1. Ba2SrMg (P4/mmm), In substituting for Mg, 1 in 8: HSE06 mean density of states in a window of roughly ±0.4 eV centred on E$_F$ 1.000 states/eV per atom
2. post-perovskite CaIrO$_3$, substitutional Ga on the Ir site (Ga$_{Ir}$), 1 in 6: HSE12s mean density of states in a window of roughly ±0.4 eV centred on E$_F$ 0.188 states/eV per atom
3. CaIrNi (C2/m, #12): vdW-DF-cx mean density of states in a window of roughly ±0.4 eV centred on E$_F$ 0.764 states/eV per atom
4. C$_3$Ge$_2$Si$_3$ (Pm, #6), substitutional B on the Ge site (B$_{Ge}$) (site 2 of 2), 1 in 8: r²SCAN+SOC mean density of states in a window of roughly ±0.4 eV centred on E$_F$ 0.090 states/eV per atom
5. AgCu$_2$Mg (I$\bar{4}$m2, #119): r²SCAN+SOC mean density of states in a window of roughly ±0.4 eV centred on E$_F$ 0.282 states/eV per atom
6. CHf$_3$SiTa (Aem2, #39): PBEsol mean density of states in a window of roughly ±0.4 eV centred on E$_F$ 0.429 states/eV per atom, shear modulus (VRH average) 121.8 GPa, Hill-averaged Young's modulus 298.8 GPa, Poisson's ratio (Hill) 0.226, polycrystalline longitudinal elastic wave velocity v$_l$ 5.074 km s⁻¹, transverse elastic wave velocity in the polycrystal 3.018 km s⁻¹
7. Ge$_2$O$_{10}$Sb$_3$ (C2/m, #12): PBEsol (remark: doubtful: the average over energy may be far from the value at the Fermi level itself, and can even change the other way) mean density of states in a window of roughly ±0.4 eV centred on E$_F$ 0.195 states/eV per atom
8. TaNbNi2Al4 (Cm), W substituting for Ta, 1 in 4: HSE06 mean density of states in a window of roughly ±0.4 eV centred on E$_F$ 0.484 states/eV per atom
9. AlB$_2$Mg$_2$Rh$_5$ (P4/mbm, #127), substitutional Ni on the Rh site (Ni$_{Rh}$) (4-fold site), 5% Ni: LDA mean density of states in a window of roughly ±0.4 eV centred on E$_F$ 0.283 states/eV per atom
10. Y3LuNi16Cd4 (P-43m): PBEsol mean density of states in a window of roughly ±0.4 eV centred on E$_F$ 0.865 states/eV per atom, mixing enthalpy with respect to F$\bar{4}$3m YNi$_4$Cd and F$\bar{4}$3m LuNi$_4$Cd 0.209 meV/atom
11. TiWRh3Co3 (P-4m2), neutral W-on-Co antisite (next to 2 Co, 6 Rh, 2 Ti and 2 W), 32-atom cell: r2SCAN mean density of states in a window of roughly ±0.4 eV centred on E$_F$ 0.723 states/eV per atom
12. As$_2$In$_3$P (P$\bar{3}$m1, #164), neutral P vacancy (V$_{P}$), 24-atom cell: HSE06 mean density of states in a window of roughly ±0.4 eV centred on E$_F$ 0.301 states/eV per atom